DFT results

Calculations on HfTa2C2Si [P-3m1] (at 2.5 GPa) with DFT-r2SCAN yield a (V − V_0)/V_0 of -1.107 %.
Calculations on Zr2Nb4C3 [P-3m1] with PET-OMat-S (machine-learned potential) yield a volume of 15.2 A^3/atom.
With revTPSS, we obtain for PdCd3 [Pm-3m] a D(E) averaged from about 0.2 eV below to about 0.2 eV above E_F of 0.303 states/eV per atom and a mean carrier speed at the Fermi energy of 12.20 10⁵ m/s.
Calculations on Mg3CdZn2Se6 [P3m1] with DFT-PBEsol yield an effective mass of electrons of 0.12 m₀.
With DFT-PBEsol, we obtain for Sc3AlB2N6 [Cm] an effective mass of electrons of 1.73 m₀.
With PET-MAD-S 1.6 (machine-learned potential), we obtain for Ag6GaAlF12 [R-3m] a formation energy from the elements of -2.00 eV atom⁻¹.
With DFT-HSE06, we obtain for a 2D slab of WMoS4 (uniaxial Δa/a_0 = -1.5%, with a the shortest lattice vector) a VBM depth below vacuum of 6.22 eV.
With DFT-PBEsol, we obtain for CoFeN2 [P-4m2] (ε_biax = +0.8% in the (001) plane) a calculated band gap of 0.00 eV.
Calculations on Ge2Si3C3Sn2 [P3m1] with optB88-vdW yield a D(E) averaged from about 0.2 eV below to about 0.2 eV above E_F of 0.149 states/eV per atom.
Calculations on a 2D slab of molybdenum(IV) sulfide (uniaxial Δa/a_0 = +1%, with a the shortest lattice vector) with non-SCC DFTB+LJ (tight binding) (remark: without LO-TO splitting) yield a highest phonon wavenumber at q = 0 (without LO–TO splitting) of 724 1/cm.
With DFT-PBE, we obtain for PtNi3Si4 [P2_1] (+1.5% axial strain in the [001] direction) a length of lattice vector a of 5.298 Å, a lattice parameter b of 5.731 Å, a c-axis lattice parameter of 6.904 Å, a density ρ of 7.660 g/cm3, a mean nearest-neighbour (NN) spacing of 2.323 Å and a shortest bond length from Si to its first coordination sphere of 2.272 Å.
With MACE-MPA-0 (machine-learned potential), we obtain for InPb4Te5 [I4/mmm] (-3% uniaxial deformation along [100], cell otherwise fixed) an E_strain of 6.299 meV per atom and a σ_uniaxial (tensile > 0) of -1.996 GPa.